DFT results

MgIr2Al (space group Fm-3m); DFT-r2SCAN; mean atomic volume: 14 Å3/atom
Y$_{2}$AsO$_{4}$(N$_{3}$) (space group C2); r2SCAN+rVV10 (remark: without LO-TO splitting); highest Γ-point phonon frequency: 2222 cm^-1
Zr2O2SeS (space group P4mm); DFT-HSE06; computed smallest valence-to-conduction band separation at the same k-point: 1.50 eV
rock-salt NaCl; DFT-r2SCAN; computed VBM–CBM gap: 5.9 eV [experiment: band gap 9.0 eV (approximate value)]
Ba$_{2}$Au$_{2}$Pb (space group P4/mbm); DFT-r2SCAN; mean atomic volume: 32 Å3/atom
cesium tellurate (space group C2/m); DFT-r2SCAN; heat of formation: -1.5 eV atom⁻¹
orthorhombic CsCu$_{5}$S$_{3}$; r2SCAN+rVV10; net spin moment: 0.0 Bohr magnetons per atom
KCu$_{4}$S$_{3}$ (space group P4/mmm); DFT-r2SCAN; room-temperature resistivity: 82 micro-ohm cm [experiment: resistivity 244 μΩ cm (polycrystal, 298 K, conductivity, pressed pellet)]
ZnGa$_{2}$P$_{4}$ (space group P2$_{1}$/c); DFT-r2SCAN; heat of formation: -0.4 eV atom⁻¹
sodium hexafluoroarsenate (space group Cm); r2SCAN, of the electrons alone, at long wavelengths; refractive index n: 1.316; double refraction: 0.011
K$_{2}$BaW$_{2}$O$_{8}$ (space group R$\bar{3}$m); HSE06, on the structure from r2SCAN; optical dielectric constant ε$_{∞}$ calculated with HSE06: 2.78
Cs$_{2}$LiAsO$_{4}$ (space group Cmc2$_{1}$); DFT-HSE06; computed smallest valence-to-conduction band separation at the same k-point: 5.75 eV; density: 4.46 g/cm³
SrSn$_{3}$F$_{8}$ (space group P4mm); r2SCAN+rVV10; density: 5.43 g/cm³; energy relative to competing phases: 38 meV per atom; atomisation energy per atom: 4.49 eV atom⁻¹
TiPdSb (space group F$\bar{4}$3m), compare: mixture; DFT-PBEsol; V$_{PBEsol}$: 19.45 Å3/atom; E$_{f}$ (PBEsol): -0.509 eV atom⁻¹; maximum local magnetic moment (PBEsol): 0.37 μB
Na2MgSiO4 (space group Pc); DFT-r2SCAN; density: 2.68 g/cm³; energy relative to competing phases: -9 meV per atom; atomisation energy per atom: 5.16 eV atom⁻¹
LiGaO2 (space group I-42d); DFT-r2SCAN (remark: without LO-TO splitting); highest Γ-point phonon frequency: 708 cm^-1
Zr$_{3}$TiO$_{8}$ (space group I$\bar{4}$2m); DFT-r2SCAN; computed smallest valence-to-conduction band separation at the same k-point: 3.99 eV
Na$_{2}$PdF$_{4}$ (space group P4/mmm), element: Na; a learned potential, harmonic, on a structure that the potential relaxed and DFT didn't; MLIP-predicted lowest ω$_{opt}$(Γ) (< 0 if imaginary): -84 cm^-1; highest Γ-point phonon frequency without LO-TO splitting (machine-learning potential): 584 cm^-1; minimum phonon frequency over cell-doubling q-points with a machine-learned interatomic potential (negative values denote imaginary frequencies): -98 cm^-1; most negative phonon frequency (MLIP, 0 if no imaginary modes): -98 cm^-1; highest phonon wavenumber calculated with a machine-learning force field: 631 cm^-1
Sr$_{3}$Ga$_{2}$N$_{4}$ (space group Pnnm); DFT-r2SCAN; density: 5.27 g/cm³; atomisation energy per atom: 4.10 eV atom⁻¹ [experiment: Sr3Ga2N4 (orthorhombic): density 5.204 g/cm³ (calculated from X-ray cell)]
ReFeB (space group Pnma); DFT-r2SCAN; heat of formation: -0.2 eV atom⁻¹
beta-silver iodate; DFT-HSE06; computed smallest valence-to-conduction band separation at the same k-point: 3.34 eV; computed band gap including spin-orbit coupling: 3.18 eV [experiment: AgIO3 (Pca21): band gap 3.4 eV (approximate value)]
Hg$_{3}$WF$_{6}$ (space group P$\bar{3}$1m); rev-vdW-DF2; net spin moment: 0.0 Bohr magnetons per atom
ZrTc$_{2}$ (space group Fd$\bar{3}$m); a calculation of the electrons' pair interaction (RPA screening on LDA's bands); screened Coulomb interaction parameter μ: 0.36
YPdSi (space group Pnma); a learned potential, Reuss's bound at 300 K, on a structure that the potential relaxed and DFT didn't; MLFF Reuss bound on the bulk modulus at room temperature: 119.2 GPa